Simulation summary

Calculations on CrB-type GaSc with r2SCAN meta-GGA yield a Vzz(Sc) of 0.82 ×10²¹ V/m², a scandium electric field gradient (EFG) asymmetry parameter of 0.42, a size of the Sc NMR quadrupolar coupling CQ of 4.34 MHz, a highest ν_NQR(Sc) of 0.912 MHz, a Vzz(Ga) of 2.62 ×10²¹ V/m² and a gallium electric field gradient (EFG) asymmetry parameter of 0.83.
With r2SCAN+rVV10, we obtain for MgSr2As2 (space group Ibam) a Vzz(Sr) of -4.07 ×10²¹ V/m², a strontium electric field gradient (EFG) asymmetry parameter of 0.53, a size of the Sr NMR quadrupolar coupling CQ of 30.0 MHz, a highest ν_NQR(Sr) of 4.89 MHz, a Vzz(Mg) of 0.49 ×10²¹ V/m² and a magnesium electric field gradient (EFG) asymmetry parameter of 0.20.
With r2SCAN meta-GGA, we obtain for In2NaF7 (space group Cmmm) a Vzz(Na) of -0.52 ×10²¹ V/m², a sodium electric field gradient (EFG) asymmetry parameter of 0.38, a size of the Na NMR quadrupolar coupling CQ of 1.31 MHz, a highest ν_NQR(Na) of 0.673 MHz, a Vzz(In) of -2.20 ×10²¹ V/m² and an indium electric field gradient (EFG) asymmetry parameter of 0.96.
With r2SCAN+U, we obtain for Mn3K2F8 (space group C2/m) a Vzz(K) of -1.54 ×10²¹ V/m², a potassium electric field gradient (EFG) asymmetry parameter of 0.45, a size of the K NMR quadrupolar coupling CQ of 2.24 MHz and a highest ν_NQR(K) of 1.16 MHz.
Calculations on Cr5Rh6Sn (space group Immm) with r2SCAN meta-GGA yield a Vzz(Sn) of 2.57 ×10²¹ V/m² and a tin electric field gradient (EFG) asymmetry parameter of 0.60.
Calculations on BaMgRhGa2 (space group P4/mmm) with r2SCAN meta-GGA yield a Vzz(Ba) of -0.12 ×10²¹ V/m², a barium electric field gradient (EFG) asymmetry parameter of 0.00, a size of the Ba NMR quadrupolar coupling CQ of 0.697 MHz, a highest ν_NQR(Ba) of 0.349 MHz, a Vzz(Mg) of -4.23 ×10²¹ V/m² and a magnesium electric field gradient (EFG) asymmetry parameter of 0.00.
With r2SCAN meta-GGA, we obtain for Ti6Sn2Si (space group P-62m) a Vzz(Sn) of 14.5 ×10²¹ V/m², a tin electric field gradient (EFG) asymmetry parameter of 0.00, a Vzz(Si) of -1.76 ×10²¹ V/m² and a silicon electric field gradient (EFG) asymmetry parameter of 0.00.
With r2SCAN+U+rVV10, we obtain for VF4 (space group Pnnm) a Vzz(V) of -5.57 ×10²¹ V/m², a vanadium electric field gradient (EFG) asymmetry parameter of 0.59, a size of the V NMR quadrupolar coupling CQ of 7.00 MHz and a highest ν_NQR(V) of 1.45 MHz.
Calculations on FeMnCr2N (space group P4/mmm) with r2SCAN meta-GGA yield a Vzz(Cr) of -4.77 ×10²¹ V/m², a chromium electric field gradient (EFG) asymmetry parameter of 0.90, a size of the Cr NMR quadrupolar coupling CQ of 17.3 MHz, a highest ν_NQR(Cr) of 9.74 MHz, a Vzz(Mn) of 1.05 ×10²¹ V/m² and a manganese electric field gradient (EFG) asymmetry parameter of 0.00.
Calculations on Ti2Mn (space group Cmcm) with r2SCAN meta-GGA yield a Vzz(Mn) of 1.70 ×10²¹ V/m², a manganese electric field gradient (EFG) asymmetry parameter of 0.35, a size of the Mn NMR quadrupolar coupling CQ of 13.6 MHz and a highest ν_NQR(Mn) of 3.98 MHz.
With r2SCAN meta-GGA, we obtain for Y8C3O2 (space group C2/m) a Vzz(O) of -1.05 ×10²¹ V/m², an oxygen electric field gradient (EFG) asymmetry parameter of 0.61, a size of the O NMR quadrupolar coupling CQ of 0.647 MHz and a highest ν_NQR(O) of 0.183 MHz.
With r2SCAN meta-GGA, we obtain for Ag2CuPd (space group Pmma) a Vzz(Pd) of 2.48 ×10²¹ V/m², a palladium electric field gradient (EFG) asymmetry parameter of 0.46, a size of the Pd NMR quadrupolar coupling CQ of 39.6 MHz, a highest ν_NQR(Pd) of 11.4 MHz, a Vzz(Cu) of -1.10 ×10²¹ V/m² and a copper electric field gradient (EFG) asymmetry parameter of 0.97.
With r2SCAN meta-GGA, we obtain for Ba8RhPdAg2 (space group P2/m) a Vzz(Rh) of -2.72 ×10²¹ V/m², a rhodium electric field gradient (EFG) asymmetry parameter of 0.25, a Vzz(Pd) of -4.10 ×10²¹ V/m², a palladium electric field gradient (EFG) asymmetry parameter of 0.10, a size of the Pd NMR quadrupolar coupling CQ of 65.5 MHz and a highest ν_NQR(Pd) of 19.6 MHz.
Calculations on AlPd2Ba (space group P63/mmc) with r2SCAN meta-GGA yield a Vzz(Ba) of -16.8 ×10²¹ V/m², a barium electric field gradient (EFG) asymmetry parameter of 0.00, a size of the Ba NMR quadrupolar coupling CQ of 95.9 MHz, a highest ν_NQR(Ba) of 47.9 MHz, a Vzz(Pd) of 7.61 ×10²¹ V/m² and a palladium electric field gradient (EFG) asymmetry parameter of 0.00.
With r2SCAN+rVV10, we obtain for stannite SnZnAg2Te4 a Vzz(Ag) of -2.96 ×10²¹ V/m², a silver electric field gradient (EFG) asymmetry parameter of 0.00, a Vzz(Zn) of 0.47 ×10²¹ V/m², a zinc electric field gradient (EFG) asymmetry parameter of 0.00, a size of the Zn NMR quadrupolar coupling CQ of 1.37 MHz and a highest ν_NQR(Zn) of 0.412 MHz.
Calculations on Ga2Pd2HfMg (space group P-3m1) with r2SCAN meta-GGA yield a Vzz(Ga) of 13.6 ×10²¹ V/m², a gallium electric field gradient (EFG) asymmetry parameter of 0.00, a size of the Ga NMR quadrupolar coupling CQ of 56.4 MHz and a highest ν_NQR(Ga) of 28.2 MHz.